Calculated properties

Task: estimate the transition-state theory on PBEsol with r2SCAN+rVV10's prefactor result for W/Cu(100) (single adatom, 1.5% biaxial tensile strain) (remark: not checked against measurements; functionals disagree on its spin; the prefactor is assumed, and may be tenfold off).
Answer: atomic exchange rate per path, adatom with surface atom, at 25 °C 5.6e+06 s⁻¹, atomic exchange rate per path, adatom with surface atom, at 100 °C 7.6e+07 s⁻¹, atomic exchange rate per path, adatom with surface atom, at 250 °C 1.5e+09 s⁻¹ and atomic exchange rate per path, adatom with surface atom, at 400 °C 7.7e+09 s⁻¹